Calculated properties

GGA-PBEsol predicts that orthorhombic LaTiO3 (Pnma) (remark: doubtful: the cells may be in different spin or electronic states, so their differences needn't come from the stated change) has a DOS within ~0.4 eV of E<sub>F</sub> of 0.465 states/eV per atom.